Computed values

bare Ru(0001) versus α-cristobalite SiO2(101) with 4.9 single silanols per nm², initial uptake of bis(ethylcyclopentadienyl)ruthenium after the inhibitor (dimethylamino)trimethylsilane (100 Pa; a layer with a one-molecule gap in each cell wherever it stays), precursor at 10 Pa
functional: transition-state theory on rev-vdW-DF2//r2SCAN+rVV10 (no better than guessing on published processes)
remark: this method missed its lab check on sticking probabilities; first steps on ideal surfaces, not a film's selectivity; this approach missed its lab check on selectivity; uptake on Ru(0001) may be too high; uptake on hydroxylated cristobalite is rough
log10 of the uptake rate on Ru(0001) over that on hydroxylated cristobalite (150 °C): 28.3
log10 of the uptake rate on Ru(0001) over that on hydroxylated cristobalite (250 °C): 24.3
log10 of the uptake rate on Ru(0001) over that on hydroxylated cristobalite (350 °C): 21.5